First-principles data

We ran r²SCAN on an excess argon atom in a-TiSi (mean over configurations, highest saddle point along the easiest infinite (percolating) pathway) (remark: a learned potential made the glass) and found that its first-neighbour distance of Ar is 2.31 Å and its coordination number of Ar is 4.